DFT results

1. AgPd₂Te₂ (space group C2/m, monoclinic): r2SCAN elastic constant (C11) 106 GPa, elastic constant (C12) 89.8 GPa, elastic constant (C13) 47.5 GPa, elastic constant (C22) 105 GPa, elastic constant (C23) 48.5 GPa, elastic constant (C33) 36.9 GPa
2. CuNi₃Se₄ (space group P4̄m2, tetragonal): r2SCAN states at the Fermi level 0.82 per eV per atom